Simulation summary

Compound  Space group  Case  Functional  Remark  Result  measured
CoFeF₅  Immm, No. 71  -  r²SCAN+U and HSE06  -  electronic permittivity 2.47; ionic permittivity 8.90; refractive index 1.57; birefringence 0.054; reflectance below the gap 0.049; electronic polarisability 7.16 Å³ per formula unit  -
In2TeSe2  I41md  -  r²SCAN+rVV10 and r²SCAN  -  strongest Raman line 147 cm-1; strongest Raman line percent of area 71; strongest Raman line efficiency 3800 ×10⁻⁹ per cm per sr; total Raman efficiency 5400 ×10⁻⁹ per cm per sr; mean electronic permittivity 5.95  -
Mg3ZnV8O16  C2  -  r²SCAN+U  -  rms displacement at 298 K (Mg, a) 0.070 Å; rms displacement at 298 K (Mg, b) 0.070 Å; rms displacement at 298 K (Mg, c) 0.071 Å; rms displacement at 298 K (Zn, a) 0.071 Å; rms displacement at 298 K (Zn, b) 0.071 Å; rms displacement at 298 K (Zn, c) 0.072 Å  -
ordered Mg₀.₇₅Cd₀.₂₅Te  P4̄m2, No. 115  -  DFT (r2SCAN)  -  Frohlich coupling (hole) 1.1; Frohlich coupling (electron) 0.53  -
matlockite-type bismuthyl iodide  -  at 300 K  r²SCAN+rVV10  -  lattice thermal conductivity 2.7 W/(m K); isotopically pure lattice thermal conductivity 2.7 W/(m K); lattice thermal conductivity in 100 nm grains 2.1 W/(m K); lattice thermal diffusivity 1.7 mm²/s; isochoric heat capacity 1.55 MJ/(m³ K); heat capacity weighted anharmonic linewidth percent of frequency 4.1  -
lithium silicofluoride  P321, No. 150  -  DFT (r2SCAN)  -  mean phonon frequency (Li) 336 cm-1; mean phonon frequency (Si) 568 cm-1; mean phonon frequency (F) 364 cm-1  -
disodium sulfite  P3̄, No. 147  -  DFT (r2SCAN)  -  electronic permittivity 2.44; ionic permittivity 3.84; refractive index 1.56; birefringence 0.052; reflectance below the gap 0.048; electronic polarisability 6.04 Å³ per formula unit  refractive index = 1.565 (hexagonal, at 589 nm, single listed value)
PtGeS₄  C2/m, No. 12  at 300 K  r²SCAN+rVV10  -  median speed (heat carriers along the best direction) 2.9 km/s; median lifetime (heat carriers along the best direction) 20 ps  -
K₃MnCrO₈  R3m, No. 160  electron transport  HSE06 + SOC  The electrons are so heavy that they may hop rather than move in bands, which the calculation assumes  Seebeck coefficient at 600 K (doping 1e+18 per cm³) -854 μV/K; Seebeck coefficient at 600 K (doping 1e+19 per cm³) -656 μV/K; Seebeck coefficient at 600 K (doping 1e+20 per cm³) -457 μV/K; Seebeck coefficient at 600 K (doping 1e+21 per cm³) -256 μV/K  -
alpha-AlF3  R-3c  -  DFT (r2SCAN)  -  highest polar longitudinal frequency 805 cm-1  -
Ag2SnTe3  Cmc21  at 300 K  r²SCAN+rVV10  -  cubic forces at classical thermal displacements percent of harmonic 25; four phonon percent of heat carrying phonons scattering 35; tunnelling percent of conductivity 15  -
PdSeO3  C2/m  electrons  r²SCAN + SOC  The undoped crystal's own electrons and holes change the coefficient by 10 μV/K or more up to 10¹⁸ per cm³ at 600 K and up to 10¹⁹ at 900 K, and the second set's often at heavier doping and lower temperature too. Those values hang on the gap, and on giving electrons and holes the same relaxation time. r2SCAN usually makes a gap too narrow. HSE06 gives these bands a gap of 2.18 eV  Seebeck coefficient at 600 K (doping 1e+18 per cm³) -567 μV/K; Seebeck coefficient at 600 K (doping 1e+19 per cm³) -447 μV/K; Seebeck coefficient at 600 K (doping 1e+20 per cm³) -252 μV/K; Seebeck coefficient at 600 K (doping 1e+21 per cm³) -77 μV/K  -
indium orthoniobate  Pnc2, No. 30  -  DFT (r2SCAN)  -  rms displacement at 298 K (O, a) 0.077 Å; rms displacement at 298 K (O, b) 0.080 Å; rms displacement at 298 K (O, c) 0.080 Å  -
SnNbF₇  P2₁/m, No. 11  electron transport  r²SCAN + SOC  The electrons are so heavy that they may hop rather than move in bands, which the calculation assumes  Seebeck coefficient at 600 K (doping 1e+18 per cm³) -830 μV/K; Seebeck coefficient at 600 K (doping 1e+19 per cm³) -631 μV/K; Seebeck coefficient at 600 K (doping 1e+20 per cm³) -433 μV/K; Seebeck coefficient at 600 K (doping 1e+21 per cm³) -236 μV/K  -
cuprous tetrafluoroborate  P2₁/c, No. 14  -  DFT (r2SCAN)  -  mean on site force constant (Cu) 104 N/m; mean on site force constant (B) 577 N/m; mean on site force constant (F) 226 N/m  -
K₃AuSn₄  Pmmn, No. 59  at 300 K  DFT (r2SCAN)  -  lattice thermal conductivity (a) 0.39 W/(m K); lattice thermal conductivity (b) 0.39 W/(m K); lattice thermal conductivity (c) 1.1 W/(m K)  -